[LAK ΔSCF on r2SCAN geometries] monoclinic HfO2(010) between Pt(111) electrodes, Pt atom (bonded to 1 N at 2.04 Å and 7 Pt at 2.66 to 2.96 Å; bonded to the added N; in the electrode's outer plane) at interstitial N (1.2 Å outside the electrode's outer plane) in a stack (remark: atoms' shifts narrowly missed their lab check; one small model of the interface): Pt 4f CLS vs. the same atom with the defect absent = 0.56 eV